* (111)-oriented In5AgLa surface (P4/mmm, No. 123): r2SCAN+rVV10 surface energy 0.82 J/m²
* (110)-oriented BiAuBa2 surface (Fm-3m, No. 225): r2SCAN+rVV10 surface energy 0.60 J/m²